R8 Ge (space group R-3), (11-20) surface, 7.5 Å film, hydrogen-capped; MACE-MPA-0 (machine-learned potential); surface energy referenced to the bulk and molecular H₂: 0.255 J m-2
SiGe (space group R-3m), (11-20) surface, 7.9 Å film, hydrogen-capped; PW91; surface energy referenced to the bulk and molecular H₂: 0.222 J m-2
zinc-blende Sn₀.₅Ge₀.₅, (110) surface, H-terminated 11.0 Å slab; LDA (remark: doubtful: it includes the strain energy of another functional's geometry); surface energy referenced to the bulk and molecular H₂: 0.363 J m-2
3C-SiC, (110) surface, H-terminated 12.4 Å slab; MACE-MPA-0 (machine-learned potential); surface energy referenced to the bulk and molecular H₂: -0.393 J m-2
SnSi₅ (space group Imm2, no. 44), (010) surface, H-terminated 5.9 Å slab; PBEsol; surface energy referenced to the bulk and molecular H₂: 0.182 J m-2
Si (space group C2/m, no. 12), (001) surface, H-terminated 4.7 Å slab; r²SCAN (remark: doubtful: it includes the strain energy of another functional's geometry); surface energy referenced to the bulk and molecular H₂: -0.001 J m-2
ordered Ge₀.₂₅Si₀.₇₅ (space group R3m, no. 160), (112̄0) surface, H-terminated 7.8 Å slab; PBE; surface energy referenced to the bulk and molecular H₂: 0.179 J m-2
hexagonal diamond Sn, (0001) surface, H-terminated 3.9 Å slab; PBE; surface energy referenced to the bulk and molecular H₂: 0.319 J m-2
zinc-blende SnC, (110) surface, H-terminated 3.6 Å slab; PBE+D3 (remark: doubtful: it includes the strain energy of another functional's geometry); surface energy referenced to the bulk and molecular H₂: -0.151 J m-2
Si3Ge2Sn (space group P3m1), (11-20) surface, 4.0 Å film, hydrogen-capped; LDA (remark: doubtful: it includes the strain energy of another functional's geometry); surface energy referenced to the bulk and molecular H₂: 0.062 J m-2
GeSi5 (space group I-4m2), (100) surface, 7.7 Å film, hydrogen-capped; PBEsol; surface energy referenced to the bulk and molecular H₂: 0.206 J m-2
ordered Sn₀.₂₅Si₀.₂₅Ge₀.₅ (space group Pmn2₁, no. 31), (100) surface, H-terminated 4.1 Å slab; PBEsol; surface energy referenced to the bulk and molecular H₂: 0.295 J m-2